DFT results

compound	space group	system	functional	remark	result
HfO2	Pca21	F on O's site next to La on Hf's site, charge -1, spin 1/2, on the O site with 3 Hf at a mean 2.10 Å, about C1 symmetry, nucleus: O with 3 Hf at 2.08 to 2.17 Å and 1 La at 2.77 Å, 2.17 Å from the atom with the most spin	HSE06	this charge is never the stable one; the electron may be partly the host's own	net p spin on the atom (in its PAW sphere) 0.022 electrons
Si₂N₂O	No. 36	substitutional titanium on the silicon site (TiSi), net spin moment: 1 μB for charge -1, 2 μB for charge -2	r²SCAN	one charge is never the lowest (negative U); the spin is unsure; one charge would lose its carrier to a band	mass-weighted displacement ΔQ between the charge states (-1/-2) 1.56 amu^½ Å; largest displacement of an atom between the charge states (-1/-2) 0.20 Å
alpha-quartz SiO₂	-	carbon–sulfur defect pair (CO–SO), charge +1, spin 1/2, about C1 symmetry, nucleus: S with 1 C at 1.76 Å and 2 Si at 2.18 to 2.27 Å, part of the defect, 1.76 Å from the atom with the most spin	PBEsol on HSE06 geometries	-	net spin on the atom (in its Voronoi cell) 0.126 electrons
β-Si₃N₄(0001) slab with 6.0 NH₂ and 6.0 NH surface sites per nm²	-	reaction N-H* + N-Sn(NMe2)3* → (N)2Sn(NMe2)2* + HNMe2 (later ligand exchange; following N-H* + Sn(NMe2)4 → N-Sn(NMe2)3* + HNMe2; the grafted Sn is bonded to one NH of the surface), cell area 1.50 nm²	HSE06-D3(BJ)//r²SCAN+rVV10 with a ωB97M-V cluster correction	not checked against measurements; may be largely strain	reaction energy (to the separated products) 0.57 eV; reaction energy (to the adsorbed products, before desorption) 0.27 eV; desorption energy of the gaseous product 0.30 eV
clean W(110)	-	P atom (bonded to 3 H, and to W of the surface) of intact adsorbed PH3, coverage 0.88 × 10¹⁴ cm⁻²	r²SCAN ΔSCF on r²SCAN+rVV10 geometries	not checked against measurements; at best metastable, as a reacted form is lower	core-level P 2p3/2 binding-energy shift (relative to P bonded to 3 H in gaseous PH3, after adding the adsorbate-free surface's work function) -1.49 eV; initial-state part of the P 2p3/2 shift (relative to P bonded to 3 H in gaseous PH3, after adding the adsorbate-free surface's work function) 1.76 eV; final-state (screening) part of the P 2p3/2 shift (relative to P bonded to 3 H in gaseous PH3, after adding the adsorbate-free surface's work function) -3.25 eV
2H-MoS2	P63/mmc	interstitial H, net spin 1 μB at charge 0 and 0 μB at charge -1	DD-r²SCAN + one-dimensional multiphonon theory with HSE06 coupling	from an extrapolated curve; such values missed their lab check badly, and real capture can be far faster	direct multiphonon capture cross-section at 300 K (electron capture at charge 0) 3.2e-16 cm²
GB diffusion of Re in the Σ5 (310)[001] symmetric tilt GB of fcc Rh	-	-	GGA-PBEsol	the same calculation in r2SCAN missed its lab check	activation energy including any defect formation (along [001]) 1.68 eV; activation energy including any defect formation (along [1-30]) 2.02 eV
K_i in amorphous W₃₉Si₂₃N₃₈	-	initially placed in the largest voids and relaxed, averaged over sites	r²SCAN	not checked against measurements; a learned potential made the glass; the glass settled further at some sites	solution energy (against bulk K) 0.39 eV
fluorinated m-HfO₂(-111) with 18.3 F/nm²	-	reaction Hf* + 4 F* + 4 HCl(g) → Hf vacancy + HfCl4(g) + 4 HF(g) at a top Hf atom (originally bonded to 6 F; already out on the surface, 6.3 Å from its lattice site), restructured surface, 1.31 nm² supercell	r²SCAN+rVV10	this method missed its lab check on which materials etch; the surface has many rebuilt forms, and lower ones may exist; the surface is metastable, as it has a lower form	overall reaction energy per atom removed 3.36 eV
Br-doped In₂O₃ (Ia-3, 4.17% of O sites substituted, 1.9×10²¹ cm⁻³)	-	neutral dopants on a regular lattice, r2SCAN cell of the dopant-free crystal, SOC off	HSE06 on r²SCAN geometries	this method missed its lab check	calculated change in the band gap on doping (between the host-like band edges) -0.142 eV
α-Al₂O₃	No. 167	gallium–nitrogen defect pair (GaAl–NO), charge +2, spin 1/2, about C1 symmetry, nucleus: Al with 5 O at 1.84 to 1.98 Å and 1 N at 1.96 Å, 1.96 Å from the atom with the most spin	r²SCAN on HSE06 geometries	-	quadrupole coupling eQVzz/h of ²⁷Al 4.25 MHz; net spin on the atom (in its Voronoi cell) -0.005 electrons
RhSi	Pnma	Co migration by the vacancy mechanism, on Si's site, paired with a vacancy of Si, axes b < a < c	PBEsol on r²SCAN geometries	not checked against measurements; activation energies built on it missed their lab check	migration barrier (along [010]) 0.55 eV; upper bound on the migration barrier (in all three dimensions) 1.79 eV; top of the highest hop in which the guest moves (above the lowest guest-vacancy pair) 0.28 eV
bare TiN(100)	-	ordered monolayer of the carboxylic acid C19H38O2 (R-COOH → RCOO* + ½ H2, R = octadecyl)	rev-vdW-DF2	this kind of calculation missed its lab check	packing density with the lowest energy per molecule (out of 3.2, 3.74 and 4.48) 4.48 molecules/nm²
the gas-phase addition WOF4 + HBr → W(OH)BrF4	-	-	transition-state theory with Eckart tunneling on PBE0-D3(BJ)//ωB97X-D3(BJ)	not checked against measurements; may be far slower at low pressure	log10 of the rate constant in cm³ molecule⁻¹ s⁻¹ (100 °C, high-pressure limit) -23.5; log10 of the rate constant in cm³ molecule⁻¹ s⁻¹ (200 °C, high-pressure limit) -21.3; log10 of the rate constant in cm³ molecule⁻¹ s⁻¹ (300 °C, high-pressure limit) -19.9; log10 of the rate constant in cm³ molecule⁻¹ s⁻¹ (400 °C, high-pressure limit) -18.8
ordered Mg₀.₅Zn₀.₅O	No. 26	substitutional silver on the magnesium site (AgMg), ordered alloy, under the most favorable growth conditions for the defect, Δμ_Ag = 0 eV and Δμ_Mg = -4.85 eV relative to the elemental phases	r²SCAN with HSE06 band edges	the host itself is unstable; the chemical potentials are unsure; the defect may not keep this charge in a larger cell; not checked against measurements	formation energy with Fermi level at valence band top (charge +2) 1.34 eV
reaction Ru(dmpd)2(g) + 7/6 O2(g) → Ru(s) + 11/6 Hdmpd(g) + 7/6 CO2(g)	-	Hdmpd: 2,4-dimethyl-1,3-pentadiene, dmpd: 2,4-dimethylpentadienyl	ωB97M-V with measured sublimation enthalpies	this method missed its lab check	reaction enthalpy at 298 K -6.17 eV
reactant complex of the gas-phase protolysis MoH2(EtCp)2 + HCl → MoH(EtCp)2Cl + H2	-	spin-zero state	PW6B95-D3(BJ)//ωB97X-D3(BJ)	not checked against measurements	enthalpy at 298 K relative to the separated reactants -36.1 kJ/mol
a single Zn adatom on Si(100)-(2×1), with one Cl on each dimer atom	-	-	r²SCAN+rVV10	this method missed its lab check on metal adatoms	adsorption energy from the free atom (negative if bound) -0.427 eV
vanadium interstitial in amorphous Ti₃₅Al₁₅N₅₀	-	initially placed in the largest voids and relaxed, averaged over sites	PBEsol on r²SCAN geometries	the same calculation in r2SCAN missed its lab check; a learned potential made the glass; a lower path may be missing; other atoms move most in some hops; single hops understate the barrier to diffusion	barrier of the easiest single hop 1.67 eV; solution energy at the easiest hop's saddle (against bulk V) 1.59 eV
amorphous Ga-Zn oxide (Ga:Zn = 1:2)	-	Zn atom (bonded to 4 O; 3.82 Å from the defect) at an O vacancy holding two H (charge +2; as one H on metal and a hydroxyl; the missing O was bonded to 1 Ga and 3 Zn; nearest metals Zn at 1.7 Å, Zn at 2.0 Å, Zn at 2.9 Å, Ga at 3.0 Å and Zn at 3.1 Å)	r²SCAN	such values missed their lab check; a learned potential made the glass; includes a lasting rearrangement of the glass	quadrupole coupling C_Q of ⁶⁷Zn 11.4 MHz; field-gradient asymmetry η 0.81
non-crystalline ZrO₂ layer over a non-crystalline Al₂O₃ underlayer	-	O atom (bonded to 2 Zr at 1.92 to 1.93 Å with an angle of 151°; 2.9 Å from the defect's centre; 2.9 Å into the amorphous ZrO2 from the interface) at an O vacancy (charge 0; 5.7 Å into the amorphous ZrO2 from the interface) in a stack	PBEsol ΔSCF on HSE06 geometries	atoms' shifts narrowly missed their lab check; one small model of the interface; includes a wider rearrangement of the stack	core-level O 1s binding-energy shift (relative to the mean line inside the amorphous ZrO2 without the defect) -0.13 eV; initial-state part of the O 1s shift (relative to the mean line inside the amorphous ZrO2 without the defect) -0.18 eV; final-state (screening) part of the O 1s shift (relative to the mean line inside the amorphous ZrO2 without the defect) 0.05 eV
SiBr₃I(ads) on HfSi(210) (Si-term., b < c < a)	-	-	r²SCAN+rVV10//rev-vdW-DF2	the same calculation in rev-vdW-DF2 missed its lab check; an adsorbate has partly split; a pose with a barely broken bond is lower; some starts fell apart, so it may be short-lived	adsorption energy (negative if bound) -2.33 eV; formation energy (against HBr(g), SiH4(g), HI(g) and H2(g)) -5.36 eV
clean (10-10) facet of GaN	-	ordered monolayer of the phosphonic acid C11H23O3P (R-PO(OH)2 → RPO3H* + H*, R = undec-10-enyl, H* on a surface anion), 1-molecule cell, 3.04 molecules/nm²	optB88-vdW on rev-vdW-DF2 geometries	this kind of calculation missed its lab check; such changes were mostly too negative; protons moved, so the layer isn't quite the equation's product	change in work function on coating (the step in the vacuum level, with no band bending) 0.70 eV
polar orthorhombic Pca21 phase of ZrO₂ codoped with nitrogen on 1.56% and hydrogen on 1.56% of the anion sites	-	stress-free Zr₃₂O₆₂NH supercell, uniform polarization switching with interchange of the polar and nonpolar layers	r²SCAN	not checked against measurements	switching barrier 46.7 meV per formula unit; energy of the reversed state relative to the start, with the dopants left in place 17.5 meV per formula unit; spontaneous polarization (half the charge switched along c) 51.1 μC/cm²
the transition state of the gas-phase ligand exchange AlH(CH3)2 + Si(CH3)3(N(CH3)2) → AlH(N(CH3)2)(CH3) + Si(CH3)4	-	singlet path	ωB97X-D3(BJ)	-	Si-C distance (forming bond) 2.26 Å; Si-C Mayer bond order (forming bond) 0.53
polar o-phase of ZrO₂ (Pca2₁)	-	(011)-oriented layer strained biaxially by -1%, whole-crystal polarization flip by way of the tetragonal polymorph	LDA	the same calculation in r2SCAN+rVV10 missed its lab check; real films switch at far lower fields	intrinsic coercive field from the path's steepest slope (forward) 10.6 MV/cm; intrinsic coercive field from the path's steepest slope (backward) 10.5 MV/cm
amorphous Ga-Zn mixed oxide with a molar Ga-to-Zn ratio of 2:1	-	O atom (neighbours Ga at 1.90 Å (which has 4 O), Ga at 1.90 Å (4 O), Ga at 1.95 Å (4 O); 2.37 Å from the defect) at an O vacancy (charge +2; the missing O was bonded to 2 Ga and 2 Zn; nearest metals Ga at 2.2 Å, Zn at 2.4 Å, Ga at 2.4 Å, Zn at 2.7 Å and Zn at 2.8 Å)	LAK with a full core hole on r²SCAN geometries	such values missed their lab check; a learned potential made the glass	shift of the onset of the O K-edge absorption (relative to the same atom without the defect) -0.03 eV; shift of the centroid of the O K-edge absorption (relative to the same atom without the defect) -0.01 eV
wurtzite ZnO	-	sulfur–vacancy defect pair (SO–VZn), charge 0, Cs symmetry, local vibrational mode: the 3rd highest of 4 found about its light atoms, in a phonon gap	r²SCAN	its lab check passed, but had no case like this	harmonic wavenumber 345 cm-1; harmonic wavenumber (³⁴S in place of ³²S at the defect's S) 342 cm-1; harmonic wavenumber (¹⁸O in place of ¹⁶O at an O 1.75 Å from the defect's S) 335 cm-1
hydrogen loss from adsorbed (CH₃)₂NNH₂ ((CH₃)₂NNH₂* → CH₃N(CH₂)NH₂* + H*) on the Ir(111) slab carrying 1.9 preadsorbed C5H4Me groups per nm²	-	supercell area of 1.61 nm²	harmonic transition-state theory on RPBE//rev-vdW-DF2	may be too fast, as any rise to the separated fragments isn't counted	log10 of the forward rate constant in s⁻¹ (200 °C) 1.7; log10 of the forward rate constant in s⁻¹ (300 °C) 3.6; log10 of the forward rate constant in s⁻¹ (400 °C) 4.9
16-formula-unit anatase TiO₂ cell containing 1 In_Ti and 1 Cl_O	-	most stable of the arrangements considered, mechanically free, symmetry Pm	GGA-PBEsol	not checked against measurements	lowest zone-center optical phonon (48-atom cell, no LO-TO splitting) 47 cm-1; highest zone-center optical phonon (48-atom cell, no LO-TO splitting) 918 cm-1
amorphous In-Zn mixed oxide with a molar In-to-Zn ratio of 1:5	-	Zn atom (with a share of the trapped electrons; neighbours O at 1.94, 1.98 and 1.99 Å; nearest metal In at 2.72 Å; 2.77 Å from the defect) at interstitial H (charge -1; as a hydroxyl; nearest metals Zn at 2.4 Å, Zn at 2.4 Å, Zn at 2.6 Å, Zn at 2.8 Å and In at 2.9 Å)	r²SCAN	a learned potential made the glass; it may ionize in a larger cell; metals trap two of the electrons, and in HSE06 such forms are almost never as stable as charge +1	gain of s electrons in the atom's sphere (relative to the same atom without the defect) 0.10
amorphous In-Ga mixed oxide with a molar In-to-Ga ratio of 3:1	-	O atom (bonded to 2 In and 1 Ga; 2.99 Å from the defect) at an O vacancy holding one H (charge -1; as H on metal; the missing O was bonded to 3 In and 1 Ga; nearest metals In at 2.1 Å, In at 2.2 Å, Ga at 2.5 Å, In at 2.7 Å and In at 3.6 Å)	r²SCAN	not checked against measurements; a learned potential made the glass; it may ionize in a larger cell; metals trap two of the electrons, and in HSE06 such forms are almost never as stable as charge +1; without the cell's charged background, about 0.2 eV higher per unit of positive charge; with the core hole its sign may differ	initial-state O 1s binding-energy shift (relative to its element's mean in the defect-free film) 0.37 eV; initial-state O 1s binding-energy shift (relative to the same atom without the defect) -0.03 eV